## scandium monosulfide (ScS) in P63/mmc, (10-10) face, film thickness 9.2 Å
rev-vdW-DF2 results
remark: doubtful: it includes the strain energy of another functional's geometry
E_surf: 1.15 J/m2

## Mn2AuN(11-20) surface in R-3m, film thickness 7.2 Å
r2SCAN meta-GGA results
remark: doubtful: it includes the strain energy of another functional's geometry
E_surf: 1.46 J/m2

## In4AlAs3Sb2 in Cm, (010) surface, 6.5 Å film
r2SCAN+D4 results
remark: doubtful: it includes the strain energy of another functional's geometry
E_surf: 0.65 J/m2

## HfTa4Si3(1 0 1) surface in I4/mcm, film thickness 9.0 Å
optB88-vdW results
remark: doubtful: it includes the strain energy of another functional's geometry
E_surf: 2.12 J/m2

## AlGa2N3 in Cmc21, (100) surface, 4.7 Å film
DFT (PBEsol) results
E_surf: 2.01 J/m2

## SrYGa4(1 0 0) surface in I-4m2, film thickness 8.4 Å
r2SCAN+SOC results
remark: doubtful: it includes the strain energy of another functional's geometry
E_surf: 1.06 J/m2

## Y3Pt in Pnma, (100) surface, 10.5 Å film
r2SCAN+SOC results
remark: doubtful: it includes the strain energy of another functional's geometry
E_surf: 1.17 J/m2

## La3Pd2Au3(0 1 0) surface in Cmcm, film thickness 10.5 Å
DFT (PBEsol) results
E_surf: 0.96 J/m2

## Cd3Zn2Te5(1 0 0) surface in I-4m2, film thickness 8.9 Å
r2SCAN meta-GGA results
E_surf: 0.27 J/m2

## Ag4TeSe5 in I4/m, (110) surface, 18.5 Å film
HSE06 hybrid DFT results
remark: doubtful: it includes the strain energy of another functional's geometry
E_surf: 0.27 J/m2

## Zn5STe4(1 0 0) surface in Imm2, film thickness 8.4 Å
HSE06 hybrid DFT results
E_surf: 0.26 J/m2

## Mg4Au5Al in P4/mmm, (101) surface, 12.7 Å film
r2SCAN+D3(BJ)-ATM results
remark: doubtful: it includes the strain energy of another functional's geometry
E_surf: 1.34 J/m2